Q: What does DD-r2SCAN give for a nitrogen interstitial in IGZO (space group P2/m) (ordered-cation model, N↑ − N↓ equivalent to 0 μB at q = +3 and 1 μB at q = +2) (remark: an unsure charge correction; such values missed their lab check)?
A: The relaxation energy (charge +3, from the geometry of charge +2) is 1.45 eV, the Huang Rhys factor (charge +3, from the geometry of charge +2) is 43, the effective phonon energy (charge +3, along the +3/+2 configuration coordinate) is 30 meV, the relaxation energy (charge +2, from the geometry of charge +3) is 1.59 eV, the Huang Rhys factor (charge +2, from the geometry of charge +3) is 47 and the effective phonon energy (charge +2, along the +3/+2 configuration coordinate) is 30 meV.